Simulation summary

Within r2SCAN+rVV10, MoCl5 adsorbed on a full inhibitor layer of (dimethylamino)dimethyl(3,3,3-trifluoropropyl)silane (bound by SiMe2(C2H4CF3)(NMe2) → SiC6H13NF3* + CH3*; 1.3 per nm²) on clean W(110) (cell footprint 1.48 nm²) (remark: the inhibitors move aside, over an unknown barrier) is found to have a shortest distance from the molecule's Cl to the surface's W of 2.45 Å, a shortest distance from the molecule's Mo to the surface's W of 2.54 Å, a height of the precursor's Mo above the undisturbed layer's top heavy atom of -5.0 Å and a net Bader charge of the adsorbed molecule of -2.01 e.
The reaction Mo(cht)(CO)2* + H2 → MoH(CO)2(cht·H)* (with further changes of bonds) on amorphous Ta2O5 with 4.7 OH per nm², carrying the product of Mo(cht)(CO)3 → Mo(cht)(CO)2* + CO (1.27 nm² cell, gas at 10 Pa) was studied in transition-state theory on optB88-vdW//r2SCAN+rVV10 (remark: not checked against measurements; a higher saddle may lie on the way; one patch of a glass that a learned potential made; other bonds change too; the product can fall back, so it assumes a further step that takes 1 s; the slab has a lower form), where its log10 of the net rate per site in s⁻¹, ignoring competing reactions (150 °C) equals -19.4, its log10 of the net rate per site in s⁻¹, ignoring competing reactions (250 °C) equals -17.8, its log10 of the net rate per site in s⁻¹, ignoring competing reactions (350 °C) equals -16.7 and its log10 of the net rate per site in s⁻¹, ignoring competing reactions (450 °C) equals -15.9.
The reaction [C4H12NSi]* + Mo(PhEt)2 → [C4H12NSi]Mo(PhEt)* + PhEt (Mo(PhEt)2 = bis(ethylbenzene)molybdenum) at a full inhibitor layer of bis(dimethylamino)dimethylsilane (bound by SiMe2(NMe2)2 + H* → SiC4H12N* + C2H7N; 2.1 per nm²) on amorphous SiO2 film surface with an areal OH density of 4.1/nm² (supercell area 1.45 nm², p_gas = 10 Pa) was studied in transition-state theory on rev-vdW-DF2//r2SCAN+rVV10 (remark: not checked against measurements; from a constrained structure, not a true saddle; one patch of a glass that a learned potential made; the slab has a lower form; with estimated vibrations), where its log10 of the reaction probability per collision (250 °C) equals -20.2.
Within transition-state theory on r2SCAN+rVV10, the reaction Ru(EtCp)2 → C14H17Ru* + H* (by C-H scission, on the surface's metal atoms; Ru(EtCp)2 = bis(ethylcyclopentadienyl)ruthenium) at a full inhibitor layer of octylphosphonic acid (bound by OctPO3H2 → PC8H18O3* + ½ H2; 5.0 per nm²), less one molecule per cell, on bare (100) face of TiN (supercell area 1.78 nm², p_gas = 10 Pa) (remark: not checked against measurements; a lower path may exist; from a constrained structure, not a true saddle; its electronic state is in doubt; with estimated vibrations) is found to have a Arrhenius activation energy of the reaction from the adsorbed state (250 °C) of 3.47 eV, a log10 of the prefactor of the reaction from the adsorbed state in s⁻¹ (250 °C) of 13.5 and a log10 of the rate constant of the reaction from the adsorbed state in s⁻¹ (250 °C) of -20.0.
The reaction Hf(NMe2)4 → HfC8H24N4(H)* (in which the surface's O-H bond parts, with what it took from the surface in brackets; Hf(NMe2)4 = tetrakis(dimethylamido)hafnium) at a full inhibitor layer of butanoic acid (bound by nPrCOOH + OH* → C4H7O2* + H2O; 5.0 per nm²) on amorphous HfO2 film surface with an areal OH density of 6.7/nm² (cell footprint 1.19 nm²) was studied in optB88-vdW//r2SCAN+rVV10 (remark: not checked against measurements; a product has no bond to the surface, and might desorb; a surface atom is drawn up, over an unknown barrier; one patch of a glass that a learned potential made), where its reaction energy (from the separated reactants to the adsorbed products) equals 2.07 eV.
The reaction Cl* + PH2(tBu) → H* + PH(tBu)Cl (PH2(tBu) = (tert-butyl)phosphine) on Si0.5Ge0.5(100)(2×1) at 1 ML Cl coverage (one Cl on each dimer atom) (supercell area 1.22 nm², p_gas = 10 Pa) was studied in transition-state theory on rev-vdW-DF2//r2SCAN+rVV10 (remark: this method missed its lab check on sticking probabilities; a lower path may exist; a lower, reacted state exists; one random arrangement of the alloy; with estimated vibrations), where its log10 of the net rate per site in s⁻¹, ignoring competing reactions (150 °C) equals -20.6, its log10 of the net rate per site in s⁻¹, ignoring competing reactions (250 °C) equals -16.6, its log10 of the net rate per site in s⁻¹, ignoring competing reactions (350 °C) equals -14.0 and its log10 of the net rate per site in s⁻¹, ignoring competing reactions (450 °C) equals -12.0.
Within RPBE//r2SCAN+rVV10, the reaction Ru(tmm)(CO)3 → Ru(tmm)(CO)2* + CO* (and then CO leaves to the gas; Ru(tmm)(CO)3 = tricarbonyl(trimethylenemethane)ruthenium) on Cl(0.5 ML, fourfold hollow)/Cu(100) in a c(2×2) structure (cell footprint 1.01 nm²) (remark: r2SCAN+rVV10 missed its lab check on barriers; a higher saddle may lie on the way) is found to have an activation barrier (from the adsorbed state) of 1.97 eV and a transition-state energy (relative to the separated reactants) of 2.26 eV.
Within rev-vdW-DF2//r2SCAN+rVV10, the reaction Si(OH)(OtBu)3 → Si(OtBu)3* + OH* (Si(OH)(OtBu)3 = tris(tert-butoxy)(hydroxy)silane) at a full inhibitor layer of aniline (bound by aniline → C6H6N* + ½ H2; 2.6 per nm²), less one molecule per cell, on clean Mo(110) (cell footprint 1.54 nm²) (remark: not checked against measurements) is found to have a reaction energy (from the separated reactants to the adsorbed products) of -0.74 eV.
Within transition-state theory on rev-vdW-DF2//r2SCAN+rVV10, the reaction [C4H7O]* + HfCp2Me2 → Me* + [C4H7O]Hf(C5H5)2Me* (HfCp2Me2 = bis(cyclopentadienyl)dimethylhafnium) at a full inhibitor layer of butanal (bound by butanal → C4H7O* + ½ H2; 3.8 per nm²) on clean Ru(0001) (supercell area 1.57 nm², p_gas = 10 Pa) (remark: not checked against measurements; the product can fall back, so it assumes a further step that takes 1 s; with estimated vibrations) is found to have a log10 of the net rate per site in s⁻¹, ignoring competing reactions (150 °C) of -6.4, a log10 of the net rate per site in s⁻¹, ignoring competing reactions (250 °C) of -7.3 and a log10 of the net rate per site in s⁻¹, ignoring competing reactions (350 °C) of -8.4.
Within transition-state theory on rev-vdW-DF2//r2SCAN+rVV10, the reaction HfCl4 → HfCl3* + Cl* at a full inhibitor layer of (dimethylamino)trimethylsilane (bound by SiMe3(NMe2) + H* → SiC3H9* + C2H7N; 3.4 per nm²), less one molecule per cell, on amorphous InGaZnO4 film surface with an areal OH density of 6.9/nm² (supercell area 1.16 nm², p_gas = 10 Pa) (remark: not checked against measurements; from a constrained structure, not a true saddle; one patch of a glass that a learned potential made; the slab has a lower form; the top may be a constrained point on the way into the layer; with estimated vibrations) is found to have a Arrhenius activation energy of the reaction from the adsorbed state (250 °C) of 0.15 eV, a log10 of the reverse rate constant in s⁻¹ (250 °C) of 0.3 and a log10 of the forward rate per site in s⁻¹, ignoring the reverse reaction (250 °C) of 0.2.
The reaction [C4H9S]* + MoCl5 → Cl* + [C4H9S]MoCl4 at a full inhibitor layer of butanethiol (bound by BuSH → C4H9S* + ½ H2; 7.0 per nm²), less one molecule per cell, on clean Rh(111) (cell footprint 0.99 nm²) was studied in rev-vdW-DF2//r2SCAN+rVV10 (remark: not checked against measurements; its electronic state is in doubt; r2SCAN+rVV10's magnetism here may be an artefact; the reference layer relaxed to a lower form), where its reaction energy (from the separated reactants to the separated products) equals 0.69 eV.
The reaction O-H* + Ru(tmm)(CO)3 → O-Ru(CO)3(tmm·H)* (Ru(tmm)(CO)3 = tricarbonyl(trimethylenemethane)ruthenium) at a full inhibitor layer of bis(dimethylamino)dimethylsilane (bound by SiMe2(NMe2)2 + H* → SiC4H12N* + C2H7N; 2.0 per nm²), less one molecule per cell, on amorphous MoO3 slab with a surface OH density of 4.1 per nm², modeling the native oxide on molybdenum (supercell area 1.46 nm², p_gas = 10 Pa) was studied in transition-state theory on optB88-vdW//r2SCAN+rVV10 (remark: not checked against measurements; an unconfirmed saddle; one patch of a glass that a learned potential made; with estimated vibrations), where its Arrhenius activation energy of the reaction from the adsorbed state (250 °C) equals 1.29 eV, its log10 of the rate constant of the reaction from the adsorbed state in s⁻¹ (250 °C) equals -0.2, its log10 of the reverse rate constant in s⁻¹ (250 °C) equals -4.2 and its log10 of the reaction probability per collision (250 °C) equals -7.8.
Within transition-state theory on ωB97M-V//r2SCAN+rVV10, the reaction N-[C6H12BO2]* + Hf(NMe2)4 → N-Hf(NMe2)3* + [C6H12BO2]NMe2 (Hf(NMe2)4 = tetrakis(dimethylamido)hafnium) at a full inhibitor layer of pinacolborane (bound by HBpin + H* → BC6H12O2* + H2; 1.7 per nm²) on non-crystalline Si3N4 with 4.3 surface NH2 and 4.3 surface NH per square nanometer (supercell area 1.16 nm², p_gas = 10 Pa) (remark: not checked against measurements; its edge-sharing tetrahedra may be unusually reactive; one patch of a glass that a learned potential made; the slab has a lower form; with estimated vibrations) is found to have a log10 of the rate constant of the reaction from the adsorbed state in s⁻¹ (250 °C) of -10.6.
Within transition-state theory on rev-vdW-DF2//r2SCAN+rVV10, the reaction Ru(EtCp)2 → C14H17Ru* + H* (by C-H scission; Ru(EtCp)2 = bis(ethylcyclopentadienyl)ruthenium) at a full inhibitor layer of acetic acid (bound by AcOH + OH* → C2H3O2* + H2O; 3.8 per nm²) on disordered RuO2 layer on Ru(0001), with 3.8 OH per nm² (a model of ruthenium's native oxide) (supercell area 1.57 nm², p_gas = 10 Pa) (remark: not checked against measurements; an unconfirmed saddle; its electronic state is in doubt; one patch of a glass that a learned potential made; with estimated vibrations) is found to have a Arrhenius activation energy of the reaction from the adsorbed state (250 °C) of 1.79 eV, a log10 of the rate constant of the reaction from the adsorbed state in s⁻¹ (250 °C) of -3.7, a log10 of the reverse rate constant in s⁻¹ (250 °C) of 6.9 and a log10 of the forward rate per site in s⁻¹, ignoring the reverse reaction (250 °C) of -10.0.